Formula & Space group & Case & Method & Remark & Result \\
\hline
gas-phase reaction AsCl2(OiPr) → AsCl2 + OiPr & - & - & PBE0-D3(BJ) & - & As-O bond distance to the departing ligand in the reactant complex 1.736 Å; Σ(Wiberg-Mayer bond orders) to the leaving ligand 0.92; relaxed bond stiffness (inverse compliance) of the bond being cleaved 402 N/m; Bader charge of the leaving ligand in the reactant -0.54 e; electronic bond dissociation energy without fragment relaxation 325 kJ mol⁻¹ \\
HN(CH₃)₂(ads) on HfSi(210) (Si-term., b < c < a) & - & - & optB88-vdW//rev-vdW-DF2 & the same calculation in rev-vdW-DF2 missed its lab check & E_ads (negative if bound) -1.59 eV; energy of formation from CH₄(g), NH₃(g) and H₂(g) 0.28 eV \\
Hf6PtAl2 & P-62m & r2SCAN structure & r2SCAN + Boltzmann transport with a constant mean free path & this method missed its lab check; so anisotropic that a polycrystal's value can lie far from the mean & ordinary RH at 295 K (H ∥ a, low-field limit, negative if electron-like) -2.96 ×10⁻¹⁰ m³/C; weak-field ordinary Hall constant at 295 K for a c-axis field (positive if hole-like) 18.9 ×10⁻¹⁰ m³/C; orientation-averaged normal Hall coefficient at 295 K (low field, negative for n-type conduction) 4.34 ×10⁻¹⁰ m³/C \\
phenol adsorbed on bare C54-TiSi2(001) & - & adsorbed without dissociation, 0.64/nm² & optB88-vdW & not checked against measurements; the thin slab distorts; the surface is metastable, as it has a lower form & adsorption energy E_ads (negative = exothermic) -1.32 eV \\
amorphous phase of InGaZnO₄ (3 K/ps quench) & - & Ga atom (bonded to 4 O; 3.24 Å from the defect) at an O vacancy (charge 0; the missing O was bonded to 1 In, 1 Ga and 2 Zn; nearest metals Zn at 1.4 Å, Zn at 1.7 Å, In at 2.3 Å, Ga at 2.7 Å and Ga at 3.1 Å) & DFT-r2SCAN & such values missed their lab check; a learned potential made the glass; includes a lasting rearrangement of the glass & ⁷¹Ga C_Q 3.5 MHz; asymmetry parameter η of the electric field gradient tensor 0.71 \\
alpha-Al2O3 & R-3c & Mg on Al's site next to a vacancy of O, charge +1, atom: Mg with 5 O at 1.91 to 2.06 Å, part of the defect & r2SCAN ΔSCF & such values missed their lab check, which had only other elements; the frozen core may make Mg's shifts 10 to 20% too large & Mg 2p core-level binding energy shift relative to substitutional Mg on the Al site in charge state -1 1.41 eV; initial-state contribution to the Mg 2p core-level shift relative to substitutional Mg on the Al site in charge state -1 1.42 eV; final-state contribution to the Mg 2p core-level shift relative to Mg on the Al site in charge state -1 -0.01 eV \\
HfN & Fm-3m & Au(Hf) defect, rich limits from the elemental reference phases or the onset of spontaneous vacancy formation, neglecting secondary compound phases & PBEsol on r2SCAN geometries & not checked against measurements & Au impurity formation energy in the Hf-rich limit, referenced to bulk Au 5.87 eV; Au impurity formation energy in the N-rich limit, referenced to bulk Au 3.98 eV \\
C₂H₆-adsorbed hydroxylated m-HfO₂ (-111) surface, 2.3 bridging and 2.3 terminal OH groups/nm² & - & adsorbed without dissociation, 0.76/nm² & r2SCAN+rVV10 & - & surface deformation energy 0.02 eV; ΔE_def of the adsorbate 0.02 eV; interaction energy of the deformed adsorbate and surface -0.43 eV; nonlocal dispersion contribution to the adsorption energy -0.22 eV \\
gas-phase reaction AlMe2(NMe2) → AlMe2 + NMe2 & - & - & CCSD(T)//PBE0-D3(BJ) & not checked against measurements & BDE_298 404.0 kJ mol⁻¹ \\
CoCl₂(10-14) & - & reaction Co(THF)* + 2 Cl* → Co vacancy + CoCl2(THF)(g) at a top Co atom (originally bonded to 5 Cl), 1.49 nm^2 surface supercell & HSE06-D3(BJ)//r2SCAN+rVV10 & not checked against measurements & energy cost of releasing the etch product from the surface into the gas phase 2.96 eV \\
In/Ta co-substituted HfO₂ (monoclinic, P21/c) with cation fractions of 12.5% and 12.5%, respectively & - & fully relaxed, single Hf₂₄In₄Ta₄O₆₄ SQS & r2SCAN+rVV10 & not checked against measurements & relative energy (polar Pca2_1 phase = 0) -31.1 meV per formula unit \\
reaction [Al(H₂O)₆]³⁺ + Br⁻ ⇌ [AlBr(H₂O)₅]²⁺ + H₂O in aqueous solution & - & - & ωB97M-V/C-PCM//B3LYP-D4 with no outer waters & the same calculation in ωB97M-V/SMD missed its lab check & log10 K_assoc at T = 25 °C 3.6 \\
gas-phase DEA reaction HOF + e⁻ → OH + F⁻ & - & - & r2SCAN-D4//ωB97X-D3(BJ) & not checked against measurements & thermodynamic threshold energy at 0 K -1.29 eV \\
the reaction CH2NH* → CH2N* + H* on Si-terminated Mo3Si(110) & - & - & rev-vdW-DF2 & not checked against measurements & reaction energy with each species adsorbed separately 0.17 eV \\
substitutional F on the O site in amorphous In-Ga-O (In:Ga = 2:1) & - & O site, pre-defect bonds 1.87/1.89 Å to Ga and 2.41/2.47 Å to In, EF = EC, vs. ½F₂ and ½O₂ & DFT-HSE06 & a learned potential made the glass; not checked against measurements; one site in one model & energy of formation for charge state +1 -0.29 eV; energy of formation for charge state -1 0.65 eV \\
breaking of the Ta-O bond in a cluster model of Ta₂O₅, TaO(OH)₂-OTaO(OH)₂, on reaction with Cl⁻ in the aqueous phase & - & 1 M etchant, 3 more waters treated explicitly, bond from the metal to the incoming group forms first & PBE0-D3(BJ)/SMD//B3LYP-D4 & this method missed its lab check; the change with temperature is unreliable; the metal has fewer neighbors than in many solids, so may react far more easily than its film; the metal may hold too few waters; ωB97M-V's barriers on metals are below measured ones; forms with a further bridge, which can be much lower, were left out & base-10 logarithm of the per-bond Eyring rate in s⁻¹ at 80 °C and an etchant concentration of 1 mol L⁻¹ 4.4 \\
the gas-phase dissociation Ir(hfac)(CO) → Ir(CO) + hfac & - & hfac: hexafluoroacetylacetonato & ωB97M-V//ωB97X-D3(BJ) & not checked against measurements & BDE(0 K) 3.67 eV \\
oxygen vacancy close to the Si(001)–SiO₂ interface in structural model 2 & - & site in the amorphous SiO₂ film, 5.2 Å off interface 1, CN = 2 (Si) & DFT-r2SCAN & one site in one model; the same calculation in HSE06 missed its lab check & effective Hubbard correlation energy U of the defect at charge +1 -2.10 eV \\
conversion of the ring species cyclo[CH₂CH₂CH₂CH₂CH₂CH]* to cyclo[CH₂CH₂CH₂CH₂CHCH]* with release of H* onto Mo(111) & - & - & rev-vdW-DF2 & not checked against measurements & reaction energy with each species adsorbed separately -0.42 eV \\
the reaction Ti(N(CH3)2)3* → Ti(N(CH3)2)2* + N(CH3)2* on Si-terminated TiSi(210) (axes b < c < a) & - & - & harmonic transition-state theory on optB88-vdW//rev-vdW-DF2 & the same calculation in rev-vdW-DF2 missed its lab check on barriers & lg(k_fwd/s⁻¹) at 200 °C 4.6; lg(k_fwd/s⁻¹) at 300 °C 6.3; lg(k_fwd/s⁻¹) at 400 °C 7.5; log10 of the backward rate constant in site⁻¹ s⁻¹ at 300 °C and unit coverages 10.3 \\
a-In-Ga-O (cation ratio In:Ga = 1:1) & - & In atom (bonded to 5 O at 2.06 to 2.17 Å), pristine, quenched model 1 & DFT-r2SCAN & such values missed their lab check, which had only other elements; a learned potential made the glass; the sign means little, as η is near 1 & nuclear quadrupole interaction constant C_Q(¹¹⁵In) -213 MHz; asymmetry parameter η of the electric field gradient tensor 0.98 \\
RuCpEt(CO)2 adsorbed on Ru(0001), with a quarter layer of O in hcp hollows (2×2) & - & coverage 0.99 per nm², intact & r2SCAN+rVV10 & not checked against measurements; at best metastable, as a reacted form is lower in r2SCAN+rVV10 & adsorption energy E_ads (negative = exothermic) -2.76 eV \\
perovskite SrTiO₃ with 3 Sr replaced by Ba in a supercell of 4 formula units & - & lowest arrangement found, (110) film clamped to the lattice of SrRuO3, space group Pmm2, pseudocubic axes a ≤ b, single domain at 0 K and fixed strain & r2SCAN+rVV10 with PBEsol's Born charges and ε∞ & this method missed its lab check; for one orientation of the dopants; the cell is polar, so this may be a frozen ferroelectric's response; r2SCAN+rVV10 missed a lab check of how strain shifts anatase's soft mode; omits the quantum motion that keeps real SrTiO3 non-polar & out-of-plane polarization change ΔP⊥ under a field of 1 MV/cm applied in the softer sense 4.67 μC/cm²; stored energy density at an out-of-plane field of 1 MV/cm in the softer direction 2.47 J/cm³ \\
Mo₅Ge₃C & P6₃/mcm & cell and coordinates from the r²SCAN meta-GGA & r2SCAN + Boltzmann transport with a constant mean free path & not checked against measurements & orbital MR (B ⊥ I, Bλ = 100 T nm, three-axis average) 2.2 %; orbital MR (B ⊥ I, Bλ = 1000 T nm, three-axis average) 59 %; orbital Δρ∥/ρ0 averaged over three axes at Bℓ = 100 T·nm 1.0 %; orbital Δρ∥/ρ0 averaged over three axes at Bℓ = 1000 T·nm 18 % \\